| crystal | space group | method | density of states within about 0.4 eV of the Fermi level [states/eV per atom] |
|---|---|---|---|
| MgZrInC | P-6m2 | DFT (PBEsol) | 0.293 |